First-principles data

[HSE06 (partly with r²SCAN force constants) + T-matrix and Boltzmann transport] zinc-blende gallium arsenide, Zn replacing Ga, charge -1, no free-carrier scattering (remark: the same calculation in r2SCAN missed its lab check on dopants that give free carriers; the defect's scattering is probably a little low; the change in the bonds probably reaches beyond the atoms calculated): 300 K lattice thermal conductivity at a defect density of 1E17 cm-3 = 46.2 W/mK, lattice thermal conductivity at 300 K for a defect concentration of 1 × 10¹⁸ cm⁻³ = 46.1 W/mK, phonon contribution to the thermal conductivity at 300 K with 1 × 10¹⁹ defects per cm³ = 45.5 W/mK, κph (T = 300 K, N_def = 1 × 10²⁰ cm⁻³) = 40.8 W/mK, lattice thermal conductivity κL (300 K, 1e21 defects/cm³) = 26.6 W/mK
[PBEsol (partly with r²SCAN force constants) + T-matrix and Boltzmann transport] β-gallium oxide (C2/m), C replacing O, threefold (two tetrahedral Ga neighbors) O site, neutral, C relaxed off the site, averaged over directions (remark: the same calculation in r2SCAN missed its lab check): 300 K lattice thermal conductivity at a defect density of 1E17 cm-3 = 17.0 W/mK, lattice thermal conductivity at 300 K for a defect concentration of 1 × 10¹⁸ cm⁻³ = 16.9 W/mK, phonon contribution to the thermal conductivity at 300 K with 1 × 10¹⁹ defects per cm³ = 16.7 W/mK, κph (T = 300 K, N_def = 1 × 10²⁰ cm⁻³) = 15.0 W/mK, lattice thermal conductivity κL (300 K, 1e21 defects/cm³) = 9.87 W/mK
[r²SCAN + T-matrix and Boltzmann transport] 4H-silicon carbide (P63mc), Li interstitial, 4H polytype, charge +1, no free-carrier scattering, 1e20 defects/cm³ (remark: this method missed its lab check on dopants that give free carriers; the defect's scattering is probably a little low): in-plane (⊥ c) lattice thermal conductivity at 300 K = 372 W/mK, phonon thermal conductivity parallel to the c-axis at T = 300 K = 316 W/mK
[HSE06 (partly with r²SCAN force constants) + T-matrix and Boltzmann transport] indium gallium zinc oxide (ZnInGaO4) (R3m), vanadium replacing Ga, ordered model, charge +2, no free-carrier scattering, 1e20 defects/cm³, averaged over directions (remark: the same calculation in r2SCAN missed its lab check on dopants that give free carriers; the defect's scattering is probably a little low; the real, disordered material conducts heat much less well): lattice thermal conductivity κL at 300 K including only the force-constant perturbation of the defect = 22.6 W/mK
[r²SCAN + T-matrix and Boltzmann transport] wurtzite aluminum nitride (P63mc), C interstitial, charge +2, no free-carrier scattering, 1e20 defects/cm³, averaged over directions (remark: this method missed its lab check on dopants that give free carriers; the defect's scattering is probably a little low): lattice thermal conductivity κL at 300 K with the defect modeled as a massless force-constant perturbation = 120 W/mK
[r²SCAN + T-matrix and Boltzmann transport] diamond-cubic germanium, As substitutional, charge +1, no free-carrier scattering (remark: this method missed its lab check on dopants that give free carriers): 300 K lattice thermal conductivity at a defect density of 1E17 cm-3 = 60.4 W/mK, lattice thermal conductivity at 300 K for a defect concentration of 1 × 10¹⁸ cm⁻³ = 60.4 W/mK, phonon contribution to the thermal conductivity at 300 K with 1 × 10¹⁹ defects per cm³ = 60.1 W/mK, κph (T = 300 K, N_def = 1 × 10²⁰ cm⁻³) = 57.9 W/mK, lattice thermal conductivity κL (300 K, 1e21 defects/cm³) = 47.4 W/mK
[HSE06 (partly with r²SCAN force constants) + T-matrix and Boltzmann transport] wurtzite beryllium oxide (P63mc), H interstitial, charge -1, no free-carrier scattering, averaged over directions (remark: the same calculation in r2SCAN missed its lab check on dopants that give free carriers; the defect's scattering is probably a little low): 300 K lattice thermal conductivity at a defect density of 1E17 cm-3 = 382 W/mK, lattice thermal conductivity at 300 K for a defect concentration of 1 × 10¹⁸ cm⁻³ = 378 W/mK, phonon contribution to the thermal conductivity at 300 K with 1 × 10¹⁹ defects per cm³ = 343 W/mK, κph (T = 300 K, N_def = 1 × 10²⁰ cm⁻³) = 208 W/mK, lattice thermal conductivity κL (300 K, 1e21 defects/cm³) = 83.8 W/mK
[r²SCAN + T-matrix and Boltzmann transport] c-silicon, N interstitial, charge +1, no free-carrier scattering, 1e20 defects/cm³ (remark: this method missed its lab check on dopants that give free carriers; rough, as an atom is too loosely held to be harmonic): lattice thermal conductivity at 300 K with a boundary scattering length of 20 nm = 13.5 W/mK, lattice thermal conductivity at 300 K with a boundary scattering length of 100 nm = 25.8 W/mK, lattice thermal conductivity at 300 K with a boundary scattering length of 1000 nm = 38.3 W/mK
[HSE06 (partly with r²SCAN force constants) + T-matrix and Boltzmann transport] alpha-alumina, H replacing O, charge +1, no free-carrier scattering, 1e20 defects/cm³, averaged over directions (remark: the same calculation in r2SCAN missed its lab check on dopants that give free carriers): lattice thermal conductivity at 300 K with defect scattering from the mass difference only = 37.0 W/mK
[PBEsol (partly with r²SCAN force constants) + T-matrix and Boltzmann transport] diamond (carbon), N interstitial, charge -1, no free-carrier scattering, 1e20 defects/cm³ (remark: the same calculation in r2SCAN missed its lab check on dopants that give free carriers; from a small supercell, whose images affect the defect strongly): lattice thermal conductivity at 300 K with a boundary scattering length of 20 nm = 65.8 W/mK, lattice thermal conductivity at 300 K with a boundary scattering length of 100 nm = 187 W/mK, lattice thermal conductivity at 300 K with a boundary scattering length of 1000 nm = 417 W/mK
[r²SCAN + T-matrix and Boltzmann transport] bixbyite indium oxide, Zn interstitial, charge +2, no free-carrier scattering, 1e20 defects/cm³ (remark: this method missed its lab check on dopants that give free carriers; the defect's scattering is probably a little low): lattice thermal conductivity at 300 K with a boundary scattering length of 20 nm = 3.03 W/mK, lattice thermal conductivity at 300 K with a boundary scattering length of 100 nm = 4.40 W/mK, lattice thermal conductivity at 300 K with a boundary scattering length of 1000 nm = 6.87 W/mK
[HSE06 (partly with r²SCAN force constants) + T-matrix and Boltzmann transport] magnesium oxide (MgO) (Fm-3m), Cl replacing O, charge +1, no free-carrier scattering, 1e20 defects/cm³ (remark: the same calculation in r2SCAN missed its lab check on dopants that give free carriers; the defect's scattering is probably a little low): lattice thermal conductivity κL at 300 K including only the force-constant perturbation of the defect = 44.9 W/mK
[PBEsol (partly with r²SCAN force constants) + T-matrix and Boltzmann transport] zinc-blende indium arsenide, Ge replacing As, charge -1, no free-carrier scattering, 1e20 defects/cm³ (remark: the same calculation in r2SCAN missed its lab check on dopants that give free carriers; the change in the bonds probably reaches beyond the atoms calculated; the host's gap nearly or wholly closes in this functional): lattice thermal conductivity at 300 K with defect scattering from the mass difference only = 20.8 W/mK